DFT results

revTPSS run on Tl2PbMo2O8 (R-3m) (remark: doubtful) finished: hole conductivity effective mass (directional harmonic mean) = 1.275 m_0
DFT (PBEsol) run on NbCo4Ti5 (P4/mmm) finished: calculated density = 6.958 g/cm³, ⟨dNN⟩ = 2.576 Å, a = 2.954 Å, c-axis length = 15.53 Å, Ti-site bond distance averaged over the first neighbor shell = 2.550 Å
SevenNet-l3i5+D3(BJ) (machine-learned potential) run on Ca6SO2I6 (P-31m) (remark: without LO-TO splitting) finished: highest Γ-point phonon frequency = 285 cm⁻¹
DFT (PBEsol) run on Mg2Ti4CN (P-3m1), -2% uniaxial deformation along [0001] finished: V/N = 14.5 Å3/atom
DFT (PBEsol) run on NiNb4 (C2/m) finished: near-Fermi-level density of states (DOS, window half-width ≈ 0.2 eV) = 0.939 states/eV per atom
DFT (PBEsol) run on PuRu (Pm-3m), +2.4% [110] uniaxial strain, lateral dimensions fixed (remark: doubtful; without LO-TO splitting) finished: highest Γ-point phonon frequency = 119 cm⁻¹
DFT (PBEsol) run on Sn (Cmcm), +3% equibiaxial strain in (001), other strain components zero finished: near-Fermi-level density of states (DOS, window half-width ≈ 0.4 eV) = 0.152 states/eV per atom, E_strained − E_unstrained = 18.39 meV atom⁻¹, average in-plane stress (tensile positive) = 2.408 GPa
HSE06 hybrid DFT run on Sr3AsClBr2 (P4/mmm), (001) in-plane biaxial strain of -0.5% finished: theoretical energy band gap = 2.29 eV
DFT (PBEsol) run on Ni2Ru3 (Immm) finished: K0 = 293 GPa
r²SCAN+D3(BJ) run on Mo2ZrVSe8 (Pmm2) finished: calculated density = 6.234 g/cm³, ⟨dNN⟩ = 2.540 Å, a = 3.388 Å, b-axis length = 12.79 Å, c-axis length = 5.934 Å, mean Zr-site bond distance (CN = 6) = 2.650 Å
HSE06 hybrid DFT run on RbAgHgSe2 (I-4m2), in the RbAgHgTe2 lattice finished: theoretical energy band gap = 0.80 eV
HSE06 hybrid DFT run on FeSb2O6 (P-31m), P-31m-type order, 33% pairs of dissimilar atoms (remark: doubtful: it includes the strain energy of another functional's geometry) finished: formation enthalpy = -1.35 eV/atom